compound  case  method  remark  energy of the dissociated state (two OH groups) relative to the molecular state [eV]
one added water molecule (whole or as two hydroxyls) in amorphous InGaZnO4 of low density (5.53 g/cm³)  at a site beside a void where it rests at charge 0 as two hydroxyls, with O bonded to Ga at 1.94 Å, In at 2.27 Å, and O bonded to Zn at 1.94 Å, In at 2.09 Å  HISS  a learned potential made the glass; not checked against measurements, and a related check on crystals missed; one site in one model  -0.70
one added water molecule (whole or as two hydroxyls) in amorphous In-Ga oxide (In:Ga = 1:1)  at a site beside a void where it rests at charge 0 as two hydroxyls, with O bonded to In at 2.16 Å, In at 2.16 Å, Ga at 2.17 Å, and O bonded to Ga at 2.09 Å, In at 2.18 Å  DD-PBE0  a learned potential made the glass; not checked against measurements, and a related check on crystals missed; one site in one model  -0.07
one added water molecule (whole or as two hydroxyls) in amorphous In-Zn oxide (In:Zn = 1:2)  mean over sites beside voids  HISS  a learned potential made the glass; not checked against measurements, and a related check on crystals missed  -0.76
one added water molecule (whole or as two hydroxyls) in amorphous In-Ga-Zn oxide (In:Ga:Zn = 5:1:6)  at a site beside a void where it rests at charge 0 as two hydroxyls, with O bonded to In at 2.16 Å, In at 2.23 Å, Zn at 2.42 Å, and O bonded to In at 2.17 Å, Zn at 2.19 Å, In at 2.25 Å  HSE06 (relaxed in HSE06)  a learned potential made the glass; not checked against measurements, and a related check on crystals missed; one site in one model; includes a lasting rearrangement of the glass  -0.84
one added water molecule (whole or as two hydroxyls) in amorphous Ga-Zn oxide (Ga:Zn = 1:1)  at a site beside a void where it rests at charge 0 as two hydroxyls, with O bonded to Zn at 2.10 Å, Zn at 2.16 Å, Ga at 2.16 Å, and O bonded to Ga at 1.88 Å, Zn at 2.17 Å, Zn at 2.44 Å  DD-PBE0  a learned potential made the glass; not checked against measurements, and a related check on crystals missed; one site in one model  -0.39
single H2O inserted into amorphous In-Ga-Zn oxide (3:1:1 cation ratio) as an intact molecule or an OH pair  at a site beside a void where it rests at charge 0 as two hydroxyls, with O bonded to Zn at 2.05 Å, In at 2.10 Å, In at 2.53 Å, and O bonded to In at 2.19 Å, In at 2.22 Å, In at 2.33 Å  HSE06 (relaxed in HSE06)  a learned potential made the glass; not checked against measurements, and a related check on crystals missed; one site in one model  -0.58
one added water molecule (whole or as two hydroxyls) in amorphous In-Ga-Zn oxide (In:Ga:Zn = 2:1:1)  at a site beside a void where it rests at charge 0 as two hydroxyls, with O bonded to Ga at 1.86 Å, Zn at 1.95 Å, and O bonded to Ga at 2.03 Å, Zn at 2.05 Å, In at 2.21 Å  HSE06 (relaxed in HSE06)  a learned potential made the glass; not checked against measurements, and a related check on crystals missed; one site in one model  -0.66
one added water molecule (whole or as two hydroxyls) in amorphous In-Ga oxide (In:Ga = 1:5)  at a site beside a void where it rests at charge 0 as two hydroxyls, with O bonded to Ga at 1.89 Å, In at 2.20 Å, Ga at 2.26 Å, and O bonded to Ga at 1.93 Å, Ga at 1.94 Å  HISS  a learned potential made the glass; not checked against measurements, and a related check on crystals missed; one site in one model  -0.62